r2SCAN+rVV10 run on bare Ru(0001) surface, reaction Ru(tmm)(CO)3 → Ru(tmm)(CO)2* + CO* (Ru(tmm)(CO)3 = tricarbonyl(trimethylenemethane)ruthenium) at a full inhibitor layer of hexanethiol (bound by HexSH → C6H13S* + ½ H2; 5.7 per nm²), less one molecule per cell,, simulation cell cross-section 1.57 nm² (remark: the inhibitors move aside, over an unknown barrier) finished: q_Bader of the reacting C atom at the transition state = 0.58 e
r2SCAN+rVV10 run on otherwise H-covered 4H-SiC(000-1), reaction H2(g) + Cl* → H* + HCl(g) (exchange with a surface group; the two bonds swap partners) at a surface C atom, a neighbouring C bears H, 0.98 nm² cell finished: Bader charge of reacting C (TS) = -2.01 e, Bader charge of reacting Cl (TS) = -0.67 e
r2SCAN+rVV10 run on bare Mo(110) surface, reaction Mo(PhEt)2 → C16H19Mo* + H* (by C-H scission; Mo(PhEt)2 = bis(ethylbenzene)molybdenum) at a full inhibitor layer of trimethoxy(propyl)silane (bound by Si(nPr)(OMe)3 → SiC5H13O2* + CH2O* + ½ H2; 2.0 per nm²), simulation cell cross-section 1.54 nm² (remark: an unconfirmed saddle) finished: q_Bader of the reacting C atom at the transition state = -0.29 e, q_Bader of the reacting H atom at the transition state = -0.26 e
r2SCAN+rVV10 run on bare W(110), reaction Zr(NMe2)4 → C8H23N4Zr* + H* (by C-H scission; Zr(NMe2)4 = tetrakis(dimethylamido)zirconium) at a full inhibitor layer of (dimethylamino)trimethylsilane (bound by SiMe3(NMe2) → SiC5H14N* + ½ H2; 2.0 per nm²), 1.48 nm² cell (remark: an unconfirmed saddle; the inhibitors move aside, over an unknown barrier) finished: q_Bader of the reacting C atom at the transition state = 0.31 e, q_Bader of the reacting H atom at the transition state = -0.28 e
r2SCAN+rVV10 run on pristine (100) surface of TiN, reaction C5H4N* + H2O → pyridine + OH* at a full inhibitor layer of pyridine (bound by pyridine → C5H4N* + ½ H2; 4.5 per nm²), simulation cell cross-section 1.78 nm² finished: q_Bader of the reacting C atom at the transition state = 0.17 e, q_Bader of the reacting N atom at the transition state = -1.32 e, q_Bader of the reacting O atom at the transition state = -1.21 e, q_Bader of the reacting H atom at the transition state = 0.50 e
r2SCAN+rVV10 run on α-cristobalite SiO₂(101) with a single-silanol density of 4.9 × 10^14 cm⁻², etch step (*O)3Si(CH3) + O(g) → (*O)3Si(CH2•) + OH(g) (O• taking H), 1.63 nm^2 surface supercell finished: q_Bader(C, reacting atom) at the TS = -0.81 e, q_Bader(H, reacting atom) at the TS = 0.17 e, q_Bader(O, reacting atom) at the TS = -0.24 e
r2SCAN+rVV10 run on bare Pt(111) surface, reaction Ru(chd)(CO)3 → C9H7O3Ru* + H* (by C-H scission; Ru(chd)(CO)3 = tricarbonyl(1,3-cyclohexadiene)ruthenium), simulation cell cross-section 1.07 nm² (remark: its electronic state is in doubt) finished: q_Bader of the reacting C atom at the transition state = -0.15 e, q_Bader of the reacting H atom at the transition state = 0.02 e
r2SCAN+rVV10 run on H-covered diamond(001)-2×1, reaction H(g) + H* → H2(g) (abstraction by a radical) at a surface C atom, periodic surface cell, 1.01 nm² finished: Bader charge of reacting C (TS) = -0.09 e
r2SCAN+rVV10 run on bare Co(0001) surface, reaction C6H17N2Si* + H2O → SiMe2(NMe2)2 + OH* at a full inhibitor layer of bis(dimethylamino)dimethylsilane (bound by SiMe2(NMe2)2 → SiC6H17N2* + ½ H2; 0.7 per nm²), simulation cell cross-section 1.47 nm² finished: q_Bader of the reacting C atom at the transition state = -1.19 e, q_Bader of the reacting O atom at the transition state = -1.20 e, q_Bader of the reacting H atom at the transition state = 0.49 e
r2SCAN+rVV10 run on bare Cu(111) surface, reaction C2H5* + H2O → C2H6 + OH* at a full inhibitor layer of iodoethane (bound by EtI → C2H5* + I*; 2.7 per nm²), simulation cell cross-section 1.48 nm² finished: q_Bader of the reacting C atom at the transition state = -0.35 e, q_Bader of the reacting O atom at the transition state = -1.20 e, q_Bader of the reacting H atom at the transition state = 0.52 e